At the PBE level, MnFe5O8 (space group F-43m) shows a net magnetization of 0.64 μB per atom. Experiment gives Mn0.5Fe2.5O4 (alloy, spinel, Fd-3m) a saturation moment per atom of 0.643 μB.
At the revPBE level, Ga2CoO4 (space group Fd-3m) (uniaxially strained by +1% along [110]) shows a net magnetization of 0.00 μB per atom.
At the PBEsol level, a 2D form of Sn2VS6 (remark: doubtful) shows a net magnetization of 0.11 μB per atom.
According to LDA, PdFe3Li3O8 (space group R-3m) ((0001) plane strained biaxially by -0.8%) has a net magnetization of 0.87 μB per atom.
According to PBE, CrMo2W3N6 (space group C2/m) (under biaxial strain of +2.4% in the (001) plane, other dimensions fixed) has a net magnetization of 0.19 μB per atom.
At the PBEsol level, FePtPdNi (space group P2/m) (+4.5% uniaxial strain along [100], other dimensions held) shows a net magnetization of 1.12 μB per atom.
At the PBE level, Ni4MnB2Si (space group I4/mcm) shows a net magnetization of 0.32 μB per atom.
According to PW91, TiFe2BaO6 (space group P4/mmm) (in the unit cell of BaFe2ZrO6) has a net magnetization of 0.64 μB per atom.
According to PBEsol, Fe5Y (space group P6/mmm) ((0001) plane strained biaxially by -2%) has a net magnetization of 1.44 μB per atom.
According to PBEsol+U, alpha-CoSO4 has a net magnetization of 0.50 μB per atom.
According to LDA, NiCoCu2 (space group Fm-3m) (at p = 6 GPa) has a net magnetization of 0.42 μB per atom.
At the PBEsol level, MnTa2O6 (space group P42/mnm) shows a net magnetization of 0.56 μB per atom.